{"compound": "CdMnTe2", "space_group": "Cm", "system": "neutral Te interstitial, 32-atom cell, from the pure elements", "method": "DFT-r2SCAN", "remark": "doubtful: it includes the strain energy of another functional's geometry", "defect formation enthalpy ΔH_f [eV]": 2.3}